LAK predicts that Sn2BO3Cl (P321, trigonal) has a conduction-band effective mass of 1.00 m₀.

GGA-PBEsol gives Ba4N2HBr (R-3m, rhombohedral) a conduction-band effective mass of 0.72 m₀.

mBEEF gives Rb3K2LiBi2 (R-3m, rhombohedral) a conduction-band effective mass of 0.13 m₀.

GGA-PBEsol predicts that Bi2SnO5 (Cmc2_1, orthorhombic) has a conduction-band effective mass of 0.49 m₀.

r²SCAN predicts that LaCrCl6 (Fm-3m, cubic) (remark: doubtful) has a conduction-band effective mass of 0.79 m₀.

r²SCAN gives CsBiSTe (R3m, rhombohedral) a conduction-band effective mass of 0.19 m₀.

GGA-PBEsol predicts that CsRbK4O2Cl2 (P4/m) has a conduction-band effective mass of 0.38 m₀.

GGA-PBEsol gives Hf2TiO6 (P4_2/mnm, tetragonal) (remark: doubtful) a conduction-band effective mass of 2.39 m₀.

r²SCAN gives Cu4Zn2TiGeS8 (Pm, monoclinic) (remark: doubtful) a conduction-band effective mass of 1.85 m₀.

HSE12s predicts that a 2D sheet of WSSe (Pmma, orthorhombic) (thickness 1 layer) has a conduction-band effective mass of 0.31 m₀.

r2SCAN+SOC predicts that Ga3Al2P3Sb2 (Imm2, orthorhombic) has a conduction-band effective mass of 0.34 m₀.

GGA-PBEsol predicts that CsRbTe3 (Cmc2_1, orthorhombic) has a conduction-band effective mass of 0.57 m₀.

r2SCAN+SOC gives Ba2SnTe3 (P-3m1) a conduction-band effective mass of 0.27 m₀.

r²SCAN predicts that GaAl3AsPSb2 (Cm, monoclinic) (remark: doubtful) has a conduction-band effective mass of 0.16 m₀.

r²SCAN gives Ca2BiPO6 (Cmc21) a conduction-band effective mass of 0.94 m₀.

PBEsol+D3(BJ) gives K2Al2SeSTe2 (C2, monoclinic) (remark: doubtful: it relaxed to a cell whose proportions differ from the given one's by over 8%) a conduction-band effective mass of 0.26 m₀.

HSEsol predicts that Ga4SiGeTe2 (I-4, tetragonal) has a conduction-band effective mass of 0.15 m₀.

HISS+SOC predicts that Fr2PdH6 (Fm-3m, cubic) has a conduction-band effective mass of 1.02 m₀.

r2SCAN+D3(BJ) predicts that U2SO3Cl4 (R3m) (remark: doubtful) has a conduction-band effective mass of 6.92 m₀.

r²SCAN gives Na2ZnSiSe4 (I-4) a conduction-band effective mass of 0.24 m₀.

r²SCAN gives chalcopyrite BeSiN2 a conduction-band effective mass of 0.36 m₀.

GGA-PBEsol gives CaSiN2 (I-42d, tetragonal) a conduction-band effective mass of 1.31 m₀.

WC gives Li3Ta2NbCo3Al3 (Imm2) (remark: doubtful) a conduction-band effective mass of 0.34 m₀.

rVV10 gives a 2D sheet of MgPSe3 (R-3, rhombohedral) (layer count 3) (remark: doubtful: two programs disagree under rVV10) a conduction-band effective mass of 0.42 m₀.